Simulation summary

At the LAK on r2SCAN geometries level, an O atom (bonded to 1 In, 1 Ga and 1 Zn at 1.80 to 2.08 Å) in amorphous mixed oxide of indium, gallium and zinc in the atomic proportions 5:1:6 (pristine, quenched model 5) (remark: such values missed their lab check; a learned potential made the glass) shows a quadrupole coupling C_Q of ¹⁷O of 4.38 MHz.
At the LAK on r2SCAN geometries level, an O atom (bonded to 3 Ga at 1.87 to 1.92 Å) (the higher in coupling of 2 such) in amorphous oxide of Ga and Zn in the atomic ratio 5:1 (pristine, quenched model 5) (remark: such values missed their lab check; a learned potential made the glass) shows a quadrupole coupling C_Q of ¹⁷O of 5.00 MHz.
At the LAK on r2SCAN geometries level, an O atom (bonded to 3 Ga; 3.32 Å from the defect) at an O vacancy (charge 0; the missing O was bonded to 2 In and 2 Ga; nearest metals Ga at 1.0 Å, Ga at 2.2 Å, In at 2.2 Å, In at 2.8 Å and Ga at 3.2 Å) in amorphous In-Ga oxide (In:Ga = 1:5) (remark: such values missed their lab check; a learned potential made the glass) shows a quadrupole coupling C_Q of ¹⁷O of 5.71 MHz.
According to r2SCAN, an O atom (bonded to 3 In; 2.89 Å from the defect) at an O vacancy with two H 2.1 and 4.1 Å away (charge +2; as one H on metal and a hydroxyl; the missing O was bonded to 1 In and 2 Ga; the metals nearest to the vacant site are Ga at 2.4 Å, In at 2.5 Å, Ga at 2.6 Å, In at 3.2 Å and In at 3.3 Å) in amorphous mixed oxide of indium, gallium and zinc in the atomic proportions 3:2:1 (remark: such values missed their lab check; a learned potential made the glass) has a quadrupole coupling C_Q of ¹⁷O of 4.65 MHz and a field-gradient asymmetry η of 0.60.
At the r2SCAN level, an O atom (bonded to 1 Ga and 3 Zn; 3.58 Å from the defect) at an O vacancy (charge +2; the missing O was bonded to 1 Ga and 2 Zn; nearest metals Zn at 2.0 Å, Ga at 2.0 Å, Zn at 2.2 Å, Ga at 3.2 Å and Zn at 3.2 Å) in amorphous Ga-Zn oxide (Ga:Zn = 1:2) (remark: such values missed their lab check; a learned potential made the glass; includes a lasting rearrangement of the glass) shows a quadrupole coupling C_Q of ¹⁷O of 3.08 MHz and a field-gradient asymmetry η of 0.78.
At the LAK on r2SCAN geometries level, an O atom (of a hydroxyl; neighbours In at 2.16 Å (which has 6 O), In at 2.22 Å (5 O), In at 2.46 Å (6 O); H at 0.970 Å; 0.97 Å from the defect) at interstitial H (charge +1; as a hydroxyl; nearest metals In at 2.5 Å, In at 2.6 Å, In at 2.6 Å, In at 2.8 Å and In at 3.1 Å) in amorphous mixed oxide of indium, gallium and zinc in the atomic proportions 10:1:1 (remark: such values missed their lab check; a learned potential made the glass; includes a lasting rearrangement of the glass) shows a quadrupole coupling C_Q of ¹⁷O of -6.11 MHz and a field-gradient asymmetry η of 0.23.
According to HSE06 on r2SCAN geometries, an O atom (bonded to 2 In and 1 Zn; to 2 In and 2 Zn without the defect; 1.71 Å from the defect) at interstitial H (charge -1; as a hydroxyl; nearest metals Zn at 2.5 Å, Zn at 2.7 Å, In at 2.8 Å, Zn at 2.8 Å and In at 3.1 Å) in amorphous In-Zn oxide (In:Zn = 1:2) (remark: such values missed their lab check; a learned potential made the glass; it may ionize in a larger cell; metals trap two of the electrons, and in HSE06 such forms are almost never as stable as charge +1; includes a lasting rearrangement of the glass) has a quadrupole coupling C_Q of ¹⁷O of 1.94 MHz.
At the HSE06 on r2SCAN geometries level, an O atom (bonded to 1 In, 1 Ga and 1 Zn; 2.90 Å from the defect) at interstitial H (charge -1; as a hydroxyl; nearest metals Zn at 2.6 Å, In at 2.9 Å, In at 2.9 Å, Ga at 3.0 Å and In at 3.1 Å) in amorphous mixed oxide of indium, gallium and zinc in the atomic proportions 3:1:1 (remark: such values missed their lab check; a learned potential made the glass; it may ionize in a larger cell; metals trap two of the electrons, and in HSE06 such forms are almost never as stable as charge +1) shows a quadrupole coupling C_Q of ¹⁷O of 3.24 MHz.
At the r2SCAN with semicore states level, an O atom (bonded to 2 Ga and 1 Zn at 1.85 to 2.00 Å) in amorphous mixed oxide of indium, gallium and zinc in the atomic proportions 1:3:2 (pristine, quenched model 8) (remark: such values missed their lab check; a learned potential made the glass) shows a quadrupole coupling C_Q of ¹⁷O of 5.00 MHz.
At the HSE06 on r2SCAN geometries level, an O atom (bonded to 3 In and 1 Ga; 3.66 Å from the defect) at an O vacancy (charge +2; the missing O was bonded to 2 In and 1 Ga; nearest metals In at 2.2 Å, In at 2.2 Å, Ga at 2.9 Å, In at 3.1 Å and Ga at 3.2 Å) in amorphous In-Ga oxide (In:Ga = 2:1) (remark: such values missed their lab check; a learned potential made the glass) shows a quadrupole coupling C_Q of ¹⁷O of -2.93 MHz.
According to HSE06 on r2SCAN geometries, an O atom (bonded to 2 In and 2 Ga; 3.69 Å from the defect) at interstitial H (charge -1; as a hydroxyl; nearest metals Ga at 2.2 Å, Ga at 2.7 Å, Ga at 2.7 Å, Ga at 2.8 Å and In at 3.0 Å) in amorphous mixed oxide of indium, gallium and zinc in the atomic proportions 1:4:1 (remark: such values missed their lab check; a learned potential made the glass; metals trap two of the electrons, and in HSE06 such forms are almost never as stable as charge +1; includes a lasting rearrangement of the glass) has a quadrupole coupling C_Q of ¹⁷O of 4.44 MHz.
According to LAK on r2SCAN geometries, an O atom (bonded to 2 In and 1 Ga; 2.77 Å from the defect) at an O vacancy with one H 2.1 Å away (charge -1; as H on metal; the missing O was bonded to 1 In and 2 Ga; the metals nearest to the vacant site are Ga at 1.4 Å, In at 1.7 Å, Ga at 2.5 Å, Ga at 3.4 Å and Ga at 3.4 Å) in amorphous oxide of In and Ga in the atomic ratio 1:1 (remark: such values missed their lab check; a learned potential made the glass; the structure isn't a minimum in HSE06; metals trap two of the electrons, and in HSE06 such forms are almost never as stable as charge +1) has a quadrupole coupling C_Q of ¹⁷O of 5.94 MHz.
According to LAK on r2SCAN geometries, an O atom (bonded to 3 Ga; 3.89 Å from the defect) at an O vacancy (charge +2; the missing O was bonded to 3 Ga; nearest metals Ga at 1.9 Å, Ga at 2.4 Å, Ga at 2.7 Å, Ga at 3.0 Å and Ga at 3.2 Å) in a-Ga2O3 (remark: such values missed their lab check; a learned potential made the glass) has a quadrupole coupling C_Q of ¹⁷O of 5.74 MHz.
At the HSE06 on r2SCAN geometries level, an O atom (bonded to 3 Ga; 3.86 Å from the defect) at an O vacancy (charge +2; the missing O was bonded to 1 In and 2 Ga; nearest metals Ga at 2.4 Å, In at 2.5 Å, Ga at 2.5 Å, In at 3.1 Å and Ga at 3.6 Å) in amorphous oxide of In and Ga in the atomic ratio 1:2 (remark: such values missed their lab check; a learned potential made the glass; includes a lasting rearrangement of the glass) shows a quadrupole coupling C_Q of ¹⁷O of 5.93 MHz.
At the r2SCAN level, an O atom (bonded to 1 In, 2 Ga and 1 Zn; to 1 In, 1 Ga and 2 Zn without the defect; 3.72 Å from the defect) at an O vacancy (charge +2; the missing O was bonded to 2 Ga and 1 Zn; nearest metals Ga at 2.0 Å, Zn at 2.5 Å, Zn at 3.1 Å, Ga at 3.2 Å and Zn at 3.4 Å) in amorphous mixed oxide of indium, gallium and zinc in the atomic proportions 1:3:6 (remark: such values missed their lab check; a learned potential made the glass; includes a lasting rearrangement of the glass) shows a quadrupole coupling C_Q of ¹⁷O of 2.51 MHz and a field-gradient asymmetry η of 0.49.
At the LAK on r2SCAN geometries level, an O atom (bonded to 2 In and 1 Zn; 2.70 Å from the defect) at an O vacancy holding one H (charge -1; as H on metal; the missing O was bonded to 3 In and 1 Zn; nearest metals In at 1.6 Å, In at 2.0 Å, Zn at 2.3 Å, In at 2.7 Å and In at 3.6 Å) in amorphous oxide of In and Zn in the atomic ratio 1:3 (remark: such values missed their lab check; a learned potential made the glass; it may ionize in a larger cell; metals trap two of the electrons, and in HSE06 such forms are almost never as stable as charge +1; the sign means little, as η is near 1) shows a quadrupole coupling C_Q of ¹⁷O of -2.80 MHz.
According to LAK on r2SCAN geometries, an O atom (bonded to 3 Ga; 2.87 Å from the defect) at an O vacancy holding two H (charge 0; as two H on metals; the missing O was bonded to 2 Ga and 1 Zn; nearest metals Ga at 2.0 Å, Zn at 2.0 Å, Ga at 2.3 Å, Ga at 3.2 Å and Ga at 3.2 Å) in amorphous oxide of Ga and Zn in the atomic ratio 2:1 (remark: such values missed their lab check; a learned potential made the glass) has a quadrupole coupling C_Q of ¹⁷O of 2.19 MHz.
According to r2SCAN, an O atom (bonded to 3 In and 1 Ga; 3.34 Å from the defect) at interstitial H (charge -1; as a hydroxyl; nearest metals In at 2.6 Å, In at 2.7 Å, In at 2.7 Å, In at 3.0 Å and In at 3.1 Å) in amorphous In-Ga-Zn oxide (In:Ga:Zn = 4:1:1) (remark: such values missed their lab check; a learned potential made the glass; it may ionize in a larger cell; metals trap two of the electrons, and in HSE06 such forms are almost never as stable as charge +1) has a quadrupole coupling C_Q of ¹⁷O of 2.46 MHz and a field-gradient asymmetry η of 0.62.
At the LAK on r2SCAN geometries level, an O atom (bonded to 2 Ga and 1 Zn at 1.88 to 1.92 Å) in amorphous oxide of Ga and Zn in the atomic ratio 1:5 (pristine, quenched model 4) (remark: such values missed their lab check; a learned potential made the glass) shows a quadrupole coupling C_Q of ¹⁷O of 4.58 MHz.
According to HSE06 on r2SCAN geometries, an O atom (bonded to 4 In; to 4 In and 1 Zn without the defect; 3.73 Å from the defect) at interstitial H (charge +1; as a hydroxyl; nearest metals In at 2.6 Å, In at 2.7 Å, In at 2.8 Å, In at 2.9 Å and In at 3.0 Å) in amorphous oxide of In and Zn in the atomic ratio 2:1 (remark: such values missed their lab check; a learned potential made the glass) has a quadrupole coupling C_Q of ¹⁷O of 1.63 MHz.
At the r2SCAN with semicore states level, an O atom (bonded to 2 Ga and 1 Zn at 1.82 to 1.96 Å) (the higher in coupling of 2 such) in amorphous oxide of Ga and Zn in the atomic ratio 1:1 (pristine, quenched model 4) (remark: such values missed their lab check; a learned potential made the glass) shows a quadrupole coupling C_Q of ¹⁷O of 5.82 MHz.
At the r2SCAN level, an O atom (bonded to 4 In; 3.80 Å from the defect) at interstitial H (charge +1; as a hydroxyl; nearest metals Zn at 2.5 Å, Zn at 2.5 Å, In at 2.7 Å, In at 3.0 Å and In at 3.0 Å) in amorphous In-Zn oxide (In:Zn = 1:1) (remark: such values missed their lab check; a learned potential made the glass) shows a quadrupole coupling C_Q of ¹⁷O of -3.47 MHz and a field-gradient asymmetry η of 0.29.
At the r2SCAN level, an O atom (bonded to 1 In, 1 Ga and 1 Zn; 3.12 Å from the defect) at an O vacancy (charge +2; the missing O was bonded to 1 In, 1 Ga and 1 Zn; nearest metals Zn at 2.3 Å, In at 2.4 Å, Ga at 2.6 Å, In at 3.0 Å and In at 3.2 Å) in amorphous mixed oxide of indium, gallium and zinc in the atomic proportions 2:3:1 (remark: such values missed their lab check; a learned potential made the glass; includes a lasting rearrangement of the glass) shows a quadrupole coupling C_Q of ¹⁷O of 3.34 MHz and a field-gradient asymmetry η of 0.14.
According to HSE06 on r2SCAN geometries, an O atom (neighbours Ga at 1.90 Å (which has 4 O), Zn at 2.06 Å (4 O), In at 2.10 Å (4 O), In at 2.29 Å (5 O); 2.2 Å from the defect) at an O vacancy (charge +2; the missing O was bonded to 2 In, 1 Ga and 1 Zn; nearest metals In at 2.1 Å, Zn at 2.3 Å, Ga at 2.5 Å, In at 2.7 Å and In at 3.4 Å) in amorphous mixed oxide of indium, gallium and zinc in the atomic proportions 4:2:3 (remark: such values missed their lab check; a learned potential made the glass) has a quadrupole coupling C_Q of ¹⁷O of 2.07 MHz and a field-gradient asymmetry η of 0.26.